When LiYI4 in P2/c is calculated with DFT-r2SCAN, the calculated VBM–CBM gap is 3.4 eV.

When V3Fe4Ga in R-3m is calculated with DFT-r2SCAN, the calculated VBM–CBM gap is 0.0 eV.

We ran DFT-r2SCAN on TiGeO4 in Cmcm and found that its calculated VBM–CBM gap is 1.9 eV.

When K8Ag8YBi7Cl40 in P-1 is calculated with HSEsol, the calculated VBM–CBM gap is 3.7 eV.

When LiGeSbTe3 in Cm is calculated with r²SCAN+rVV10, the calculated VBM–CBM gap is 0.0 eV.

When TcAl in Cmmm (nonmagnetic calculation) is calculated with DFT-r2SCAN, the calculated VBM–CBM gap is 0.0 eV.

We ran r²SCANh on NaGaTe2 in I4/mcm and found that its calculated VBM–CBM gap is 1.1 eV.

When CaLaMgSbO6 in Pc is calculated with DFT-HSE06, the calculated VBM–CBM gap is 5.7 eV.

We ran DFT-HSE06 on LiNiNbO4 in P4322 and found that its calculated VBM–CBM gap is 4.7 eV.

When HfGeO4 in I41/a is calculated with DD-r²SCANH with spin-orbit coupling, the calculated VBM–CBM gap is 7.2 eV.

We ran DFT-r2SCAN on Sr6In2O in Fm-3m and found that its calculated VBM–CBM gap is 0.0 eV.

When Sb2TeSe2 in R3m is calculated with DFT-HSE06, the calculated VBM–CBM gap is 0.6 eV.

We ran r²SCAN+rVV10 on Pr3SeS2 in P-3m1 (remark: 4f levels left out) and found that its calculated VBM–CBM gap is 0.0 eV.

We ran DFT-r2SCAN on V2Rh5Ge in Cmmm and found that its calculated VBM–CBM gap is 0.0 eV.

We ran an optimally tuned hybrid with spin-orbit coupling on MgZn2(AsO4)2 in P21/c and found that its calculated VBM–CBM gap is 6.4 eV.

When Ba2SbH in P4/nmm is calculated with DFT-HSE06, the calculated VBM–CBM gap is 1.2 eV.

When Bi2GeO5 in Cmc21 is calculated with DFT-HSE06, the calculated VBM–CBM gap is 3.7 eV. As measured, Bi2GeO5 (orthorhombic, Cmc21) has an optical gap of 3.35 eV (powder, nanostructure, from absorption edge near 370 nm, nanosheet microflowers, UV-vis diffuse reflectance).

When Bi2CdS4 in R-3m is calculated with DD-r²SCANH with spin-orbit coupling, the calculated VBM–CBM gap is 0.9 eV.

When Pt3Bi4Te2 in P31m is calculated with r²SCAN+rVV10, the calculated VBM–CBM gap is 0.0 eV.

We ran DFT-HSE06 on RuSi31 in Cm and found that its calculated VBM–CBM gap is 1.3 eV.

We ran DD-r²SCANH on ScAlN2 in Pna21 and found that its calculated VBM–CBM gap is 4.9 eV.

When Ta4AlC3 MAX phase is calculated with DFT-HSE06, the calculated VBM–CBM gap is 0.0 eV. Measurements on it find a band gap of 0 eV (β, metallic, no gap).

We ran DFT-r2SCAN on TiW7 in P4/mmm and found that its calculated VBM–CBM gap is 0.0 eV.

We ran DFT-HSE06 on PrCrTeO6 in P-31c (remark: 4f levels left out) and found that its calculated VBM–CBM gap is 4.4 eV.